{"compound": "bare AlN(10-10)", "system": "surface Al atom (bonded to 3 N, and to N of the adsorbate; 0.1 Å above the adsorbate-free surface's top heavy atom) beside the adsorbed product of the step SiMe3(NMe2) → SiMe3* + NMe2*, coverage 1.08 per nm²", "method": "PBEsol ΔSCF on r²SCAN+rVV10 geometries", "remark": "its lab check passed, but had no case like this; the product may have lower forms", "Al 2p3/2 binding energy shift relative to the substrate peak [eV]": 0.31}
{"compound": "bare alpha-Al2O3 (0001)", "system": "surface Al atom (bonded to 5 O; 1.5 Å below the adsorbate-free surface's top heavy atom) beside reacted SiMe2(NMe2)2 (split into C4H12NSi (on Al and O) and C2H6N (on Al)), coverage 0.73 per nm²", "method": "HSE06 ΔSCF on r²SCAN+rVV10 geometries", "remark": "its lab check passed, but had no case like this; other products may be lower", "Al 2p3/2 binding energy shift relative to the substrate peak [eV]": 0.21}
{"compound": "clean (110) surface of NiAl", "system": "surface Al atom (bonded to 6 Ni and 4 Al, and to Cl of the adsorbate; level with the adsorbate-free surface's top heavy atom; one of 2 alike) beside reacted SiMe2Cl2 (split into C2H6ClSi (on Al and Ni) and Cl (on Al and Ni)), coverage 1.08 per nm²", "method": "r²SCAN ΔSCF on r²SCAN+rVV10 geometries", "remark": "its lab check passed, but had no case like this; other products may be lower", "Al 2p3/2 binding energy shift relative to the substrate peak [eV]": 0.49, "initial-state component of the Al 2p3/2 binding energy shift with respect to the substrate line [eV]": 0.58, "final-state (screening) contribution to the Al 2p3/2 binding energy shift from the substrate line [eV]": -0.09}
{"compound": "clean (110) surface of RuAl", "system": "surface Al atom (bonded to 6 Ru and 3 Al, and to F and C of the adsorbate; 0.1 Å above the adsorbate-free surface's top heavy atom) beside reacted CF (split into C (on Al and Ru) and F (on Al and Ru)), coverage 1.00 per nm²", "method": "PBEsol ΔSCF on r²SCAN+rVV10 geometries", "remark": "its lab check passed, but had no case like this; other products may be lower", "Al 2p3/2 binding energy shift relative to the substrate peak [eV]": 1.10}
{"compound": "bare monoclinic HfO2(-111)", "system": "Al atom (bonded to 2 C and Cl, and to O of the surface) of intact adsorbed AlMe2Cl, coverage 0.76 per nm²", "method": "r²SCAN ΔSCF on r²SCAN+rVV10 geometries", "remark": "not checked against measurements", "Al 2p3/2 binding energy shift relative to Al bonded to 2 C and Cl in gas-phase AlMe2Cl [eV]": -2.01, "initial-state part of the Al 2p3/2 shift (relative to Al bonded to 2 C and Cl in gaseous AlMe2Cl) [eV]": -0.64, "final-state (screening) part of the Al 2p3/2 shift (relative to Al bonded to 2 C and Cl in gaseous AlMe2Cl) [eV]": -1.37}
{"compound": "low-cristobalite SiO2 (101) facet terminated by single silanols at 4.9/nm²", "system": "Al atom (in C2H6Al; bonded to 2 C, and to 2 O of the surface) of the adsorbed product of the step O-SiMe3* + AlMe3 → O-AlMe2* + SiMe4 (earlier: SiMe3(NMe2) binds at O-H and loses NMe2 as HNMe2), coverage 0.61 per nm²", "method": "HSE06 ΔSCF on r²SCAN+rVV10 geometries", "remark": "not checked against measurements; the product may have lower forms", "XPS chemical shift of Al 2p3/2 with respect to Al bound to 3 C in gaseous trimethylaluminium [eV]": -0.27}
{"compound": "Ru(0001), with a quarter layer of O in hcp hollows (2×2)", "system": "Al atom (in C2H6Al; bonded to 2 C, and to O and 2 Ru of the surface) of reacted AlMe3 (split into C2H6Al (on O and Ru) and CH3 (on Ru)), coverage 0.99 per nm²", "method": "r²SCAN ΔSCF on r²SCAN+rVV10 geometries", "remark": "not checked against measurements; other products may be lower", "core-level Al 2p3/2 binding-energy shift (relative to Al bonded to 3 C in gaseous AlMe3, after adding the adsorbate-free surface's work function) [eV]": -1.28, "initial-state part of the Al 2p3/2 shift (relative to Al bonded to 3 C in gaseous AlMe3, after adding the adsorbate-free surface's work function) [eV]": 1.53, "final-state (screening) part of the Al 2p3/2 shift (relative to Al bonded to 3 C in gaseous AlMe3, after adding the adsorbate-free surface's work function) [eV]": -2.81}
{"compound": "bare β-Si3N4(10-10)", "system": "Al atom (in CH3Al; bonded to C, and to 3 N of the surface) of reacted AlMe2Cl (split into CH3Al (on N), CH3 (on Si) and Cl (on Si)), coverage 0.76 per nm²", "method": "HSE06 ΔSCF on r²SCAN+rVV10 geometries", "remark": "not checked against measurements; other products may be lower", "Al 2p3/2 binding energy shift relative to Al bonded to 2 C and Cl in gas-phase AlMe2Cl [eV]": -0.88}
{"compound": "Si(100)-(2×1), with one Cl on each dimer atom", "system": "Al atom (in C4H10Al; bonded to 2 C, and to Cl of the surface) of reacted AlEt3 (split into C4H10AlCl (with Cl from the slab, with no bond to the surface) and C2H5 (on Si)), coverage 0.85 per nm²", "method": "HSE06 ΔSCF on r²SCAN+rVV10 geometries", "remark": "not checked against measurements; other products may be lower", "Al 2p3/2 binding energy shift with respect to Al bound to 3 C in gas-phase triethylaluminum [eV]": -0.08}